1. amorphous In-Ga-Zn oxide (In:Ga:Zn = 3:1:2), O atom (bonded to 1 In, 1 Ga and 2 Zn at 1.94 to 2.19 Å), defect-free, quenched sample 2: HSE06 on r2SCAN geometries (remark: such values missed their lab check; a learned potential made the glass) quadrupole coupling C_Q of ¹⁷O -3.74 MHz
2. gas-phase dissociation CF2=CFCH=CH2 → CH2CHCCF2 + F, parent molecule: 1,1,2-trifluoro-1,3-butadiene: B2GP-PLYP-D3(BJ)//ωB97X-D3(BJ) (remark: not checked against measurements) bond dissociation energy at 0 K 4.80 eV
3. amorphous SiO2 with 4.1 OH groups/nm², S atom (in a molecule with no bond to the surface; bonded to H and C; accepting 2 H bonds from O) of intact adsorbed BuSH, areal coverage of 0.69 per square nanometer: r2SCAN+rVV10 (remark: one small patch, and a learned potential made the glass; the surface is metastable, as it has a lower form) bond length S-H 1.34 Å, bond length S-C 1.82 Å, shortest hydrogen-bond length from H to its acceptor (accepted from O) 2.18 Å, height above the adsorbate-free surface's top heavy atom 0.9 Å
4. gas-phase reaction PH → P + H: CCSD(T)//PBE0-D3(BJ) bond dissociation enthalpy at 298 K 292.0 kJ/mol
5. the gas-phase reaction Rh(cod)Cp → RhCp + cod, cod: 1,5-cyclooctadiene: PBE0-D3(BJ) (remark: not checked against measurements) reaction enthalpy at 298 K 353.7 kJ/mol, reaction entropy at 298 K and 1 bar 204 J/(mol K)
6. gas-phase reaction MoCl3(NH2)2 → MoCl2(NH2)2 + Cl: a collision-limit estimate on CCSD(T)//PBE0-D3(BJ) (remark: not checked against measurements) log10 of an upper bound on the high-pressure rate constant in s⁻¹ (200 °C) -13.0, log10 of an upper bound on the high-pressure rate constant in s⁻¹ (300 °C) -7.6, log10 of an upper bound on the high-pressure rate constant in s⁻¹ (400 °C) -3.9
7. beta-Ga2O3 (C2/m), substitutional Cr impurity at the Ga site, charge 0, spin 3/2, on the Ga site with 6 O at a mean 2.00 Å, about Cs symmetry, nucleus: Cr with 6 O at 1.96 to 2.04 Å, part of the defect and with the most spin: r2SCAN on HSE06 geometries (remark: not checked against measurements; the sign means little, as η is near 1) quadrupole coupling eQVzz/h of ⁵³Cr 4.81 MHz
8. proton dissociation step [Fe(H2O)6]^3+ <=> [Fe(OH)(H2O)5]^2+ + H^+ in water: ωB97M-V/C-PCM//B3LYP-D4 with no outer waters and a literature proton hydration energy (remark: the same calculation in ωB97M-V/SMD missed its lab check) pKa at 25 °C -16.2
9. Cu(111) (clean surface), reaction HfCp(NMe2)3 → Hf(C5H5)(NMe2)2* + NMe2* (HfCp(NMe2)3 = (cyclopentadienyl)tris(dimethylamido)hafnium) at a full inhibitor layer of 2,2,6,6-tetramethyl-3,5-heptanedione (enol) (bound by Hthd → C11H19O2* + ½ H2; 1.3 per nm²), simulation cell cross-section 1.48 nm²: optB88-vdW//r2SCAN+rVV10 (remark: not checked against measurements; the inhibitors move aside, over an unknown barrier) reaction energy (from the separated reactants to the adsorbed products) 0.94 eV
10. 4H-SiC, substitutional Mo impurity at the C site, 4H polytype, C(h) site, neutral, Mo relaxed off-site into an interstitial-vacancy-like configuration, directionally averaged: HSE06 (partly with r2SCAN force constants) + T-matrix and Boltzmann transport (remark: the same calculation in r2SCAN missed its lab check; from a small supercell, whose images affect the defect strongly) threshold defect concentration (lowering the lattice thermal conductivity at 300 K by 10%) 1.4e+18 cm⁻³, threshold defect concentration (lowering the lattice thermal conductivity at 300 K by 50%) 2.6e+19 cm⁻³
11. monoclinic HfO2 (P21/c), Sn on Hf's site next to a vacancy of O, charge -1, spin 1/2, on the O site with 3 Hf at a mean 2.08 Å, about C1 symmetry, nucleus: O with 3 Hf at 2.07 to 2.18 Å, 2.53 Å from the atom with the most spin: DD-PBE0 on HSE06 geometries isotropic ¹⁷O hyperfine coupling a -30.3 MHz, axial ¹⁷O hyperfine coupling b (A∥ = a + 2b) -2.74 MHz, quadrupole coupling eQVzz/h of ¹⁷O -1.19 MHz, net spin on the atom (in its Voronoi cell) 0.032 electrons
12. gas-phase oxidative addition RhCp + NH3 → RhH(NH2)Cp: ωB97X-D3(BJ) Hirshfeld charge on the Rh in the product 0.29 e
13. amorphous indium gallium oxide with an atomic In:Ga ratio of 1:1, In atom (bonded to 6 O at 2.08 to 2.58 Å), sample 2, generated by quenching, no defect introduced: r2SCAN meta-GGA (remark: such values missed their lab check, which had only other elements; a learned potential made the glass) quadrupole coupling C_Q of ¹¹⁵In 310 MHz, field-gradient asymmetry η 0.34
14. amorphous InGaZnO4 (cooled at 270 K/ps), Zn atom (bonded to 4 O; 3.90 Å from the defect) at interstitial H (charge +1; as a hydroxyl; nearest metals Ga at 2.6 Å, Zn at 2.7 Å, In at 2.7 Å, In at 3.0 Å and In at 3.0 Å): LAK on r2SCAN geometries (remark: such values missed their lab check; a learned potential made the glass; includes a lasting rearrangement of the glass) quadrupole coupling C_Q of ⁶⁷Zn 23.8 MHz
15. an O vacancy near the interface of amorphous Al2O3 on β-Ga2O3(-201), 3.1 Å into the amorphous Al2O3 from interface 1, total charge +1, reaction: H in the O vacancy → the vacancy + H on a nearby anion: HSE06 hybrid DFT (remark: one path at one site in one model; not checked against measurements) reverse barrier 0.18 eV
16. Si on the Mo site at the (112)[1-10] symmetric tilt grain boundary in C11b MoSi2, substituting on the most open Mo site, one antisite atom per 0.82 nm²: r2SCAN meta-GGA (remark: not checked against measurements; the antisite atom relaxes over 1 Å off that site) segregation energy from a substitutional site in bulk MoSi2 (negative if bound) -2.81 eV
17. CoSi2 (Fm-3m), interstitial Co: r2SCAN meta-GGA (remark: not checked against measurements; the vibrations may not be converged with the k-points) Vineyard attempt frequency 0.87 THz
18. H on O's site in a stack of amorphous Al2O3 between TiN(001) electrodes with 5.2 more O per nm², 1.8 Å from the electrode's outer plane at interface 1, at a site bonded to 2 Al + 1 Ti, 8.6×10¹³ per cm²: DFT (PBEsol) (remark: one site in one model) number of Bader electrons that the electrode gains from the defect 0.40, Bader charge of the H atom -0.70 e
19. H2/RhSi(011) (MnP-type, Si-terminated, axes b < a < c): detailed balance with unit sticking on rev-vdW-DF2 (remark: this method missed its lab check on binding energies) log10 of the desorption rate constant in s⁻¹ (200 °C) 11.7, log10 of the desorption rate constant in s⁻¹ (300 °C) 11.7, log10 of the desorption rate constant in s⁻¹ (400 °C) 11.6
20. Mo(321): CCCC* → 2 C2*: harmonic transition-state theory on r2SCAN+rVV10//rev-vdW-DF2 (remark: the same calculation in rev-vdW-DF2 missed its lab check on barriers) log10 of the forward rate constant in s⁻¹ (200 °C) 10.8, log10 of the forward rate constant in s⁻¹ (300 °C) 11.2, log10 of the forward rate constant in s⁻¹ (400 °C) 11.5, log10 of the backward rate constant in s⁻¹ (300 °C, per site at unit coverages) 0.5
21. Mo(CO)6 adsorbed on TiN(111), with a full layer of O in the places of the next N, coverage 1.08 per nm², intact: vdW-DF2 (remark: not checked against measurements; an idealized termination) adsorption energy (negative if bound) -0.42 eV
22. the 180° domain wall on (10-10) in wurtzite Ga0.500Sc0.500N, the zigzag inversion boundary IDB*, one random arrangement of 216 sites: r2SCAN+rVV10 mean bond length of Ga (inside a domain) 1.970 Å, mean bond length of Sc (inside a domain) 2.093 Å, mean bond length of Ga (at the wall) 1.968 Å, mean bond length of Sc (at the wall) 2.103 Å
23. isolated neutral Sc–Xe diatomic system, lowest unrestricted SCF solution located: scalar-relativistic r2SCAN expectation value of S² (0.6 Å apart) 0.76, expectation value of S² (0.7 Å apart) 0.75, expectation value of S² (0.8 Å apart) 0.75, expectation value of S² (0.9 Å apart) 0.76, expectation value of S² (1 Å apart) 3.76, expectation value of S² (1.1 Å apart) 8.76
24. a-In–Ga–Zn–O with cation ratio In:Ga:Zn = 4:2:3, In atom (neighbours O at 2.10, 2.12, 2.19, 2.22 and 2.26 Å; H at 2.01 Å; nearest metal Zn at 3.03 Å; 2.01 Å from the defect) at interstitial H (charge 0; as H on metal; nearest metals In at 2.0 Å, In at 2.2 Å, Ga at 2.3 Å, In at 2.5 Å and In at 3.3 Å): r2SCAN meta-GGA (remark: a learned potential made the glass; this method's Ga and In couplings were 30 to 70% too small in two measured radicals; the isotropic part lacks core polarization; this form is never the stable one in HSE06) isotropic ¹¹⁵In hyperfine coupling -49.1 MHz, principal ¹¹⁵In hyperfine value (smallest in size) 5.0 MHz, principal ¹¹⁵In hyperfine value (middle in size) -75.5 MHz, principal ¹¹⁵In hyperfine value (largest in size) -76.9 MHz
25. bare Ru(0001) versus methylated amorphous SiO2 (a model of SiOCH), with 2.8 Si-CH3 and 1.4 OH per nm², initial uptake of tricarbonyl(trimethylenemethane)ruthenium after the inhibitor trimethylamine (100 Pa; a layer with a one-molecule gap in each cell wherever it stays), precursor at 10 Pa: transition-state theory on rev-vdW-DF2//r2SCAN+rVV10 (no better than guessing on published processes) (remark: this method missed its lab check on sticking probabilities; first steps on ideal surfaces, not a film's selectivity; one patch of a glass that a learned potential made; the slab may have a lower form; this approach missed its lab check on selectivity; uptake on Ru(0001) is rough; uptake on SiOCH may be too low) log10 of the uptake rate on Ru(0001) over that on SiOCH (150 °C) 9.0
26. gas-phase reaction [Bi(OMe)3]2 → 2 Bi(OMe)3: a collision-limit estimate on PBE0-D3(BJ) (remark: not checked against measurements) log10 of an upper bound on the high-pressure rate constant in s⁻¹ (200 °C) 10.5, log10 of an upper bound on the high-pressure rate constant in s⁻¹ (300 °C) 12.1
27. a-In–Ga–Zn–O with cation ratio In:Ga:Zn = 1:2:1, Zn atom (neighbours O at 1.91, 1.94 and 2.18 Å; H at 1.61 Å; nearest metal Ga at 3.14 Å; 1.61 Å from the defect) at interstitial H (charge -1; as H on metal; nearest metals Zn at 1.6 Å, In at 1.9 Å, Ga at 2.8 Å, In at 2.9 Å and In at 2.9 Å): LAK on r2SCAN geometries (remark: such values missed their lab check; a learned potential made the glass; usually not the lowest form at this charge) quadrupole coupling C_Q of ⁶⁷Zn 24.8 MHz, field-gradient asymmetry η 0.33
28. thermal ALD cycle Rh(CH2CHCH2)(CO)2/purge/CH3CH2I/purge/H2/purge for Rh growth on Rh(111), doses: 10 Pa for 2 s then 100 Pa for 10 s then 100 Pa for 10 s, with 5 s purges: a mean-field microkinetic model on optB88-vdW//rev-vdW-DF2 (worse than guessing on published processes) (remark: this model missed its lab check; the model has no sink for the precursor's carbon, so any that stays limits growth; no sign that the precursor is stable; the window has gaps) highest temperature of the ALD window (scanned from 50 to 400 °C) 225 °C
29. wz-GaN:Zn,Ti with 16.7% Zn and 16.7% Ti as percentages of all cation sites, relaxed lattice parameters and positions (zero stress), one Ga32Zn8Ti8N48 SQS, no configurational averaging: DFT-LDA (remark: the same calculation in r2SCAN+rVV10 missed its lab check) optical permittivity perpendicular to c 6.66, optical permittivity along c 6.97
30. fluorinated wurtzite ZnO(10-10), with 11.9 F per nm², band of the antisymmetric Zn-O stretch of O bonded to four Zn (mixed with the skeletal bend at Zn bonded to two F and two O; skeletal bend at Zn bonded to F and three O; 8 modes per cell), supercell cross-section 1.3 nm²: DFT (PBEsol) (remark: such values missed their lab check in r2SCAN+rVV10) harmonic wavenumber (intensity-weighted mean) 504 cm-1
31. reaction 13 NiSi2(s) + Ni(acac)2(g) → 14 NiSi(s) + 2 SiO2(s) + 10 SiC(s) + 7 H2(g), acac: acetylacetonate: r2SCAN+rVV10//rev-vdW-DF2 (remark: this method missed its lab check, putting depositions too far uphill) electronic reaction energy -15.16 eV, reaction free energy with each gas at 1 bar (200 °C) -18.76 eV, reaction free energy with each gas at 1 bar (300 °C) -19.19 eV, reaction free energy with each gas at 1 bar (400 °C) -19.63 eV
32. amorphous Al2O3 with 7.2 OH/nm², isopropoxodimethylaluminium adsorbed on a full inhibitor layer of (dimethylamino)trimethylsilane (bound by SiMe3(NMe2) + H* → SiC3H9* + C2H7N; 2.7 per nm²), less one molecule per cell,, simulation cell cross-section 1.11 nm²: transition-state theory on rev-vdW-DF2//r2SCAN+rVV10 (remark: not checked against measurements; one patch of a glass that a learned potential made; the slab has a lower form; with estimated vibrations) Arrhenius activation energy of molecular desorption (250 °C) 1.98 eV, log10 of the rate constant of molecular desorption in s⁻¹ (150 °C) -3.0, log10 of the rate constant of molecular desorption in s⁻¹ (250 °C) 1.5, log10 of the rate constant of molecular desorption in s⁻¹ (350 °C) 4.6